Calculated properties

(CH₃)₂NNH₂* dissociation into N(CH₃)₂* and NH₂* on Mo(110) with 10.7 preadsorbed CO per nm², periodic surface cell of 1.12 square nanometres
functional: RPBE//rev-vdW-DF2
remark: any barrier to entering the layer is left out
ETS − E(gas-phase reactant): 2.62 eV